Computed values

| compound | space group | system | theory | electron work function [eV] |
|---|---|---|---|---|
| hexagonal La$_3$Mg$_3$Ni$_2$Al | P$\bar{6}$2m | (10$\bar{1}$1)-oriented surface, nonmagnetic calculation | GGA-PBEsol | 3.24 |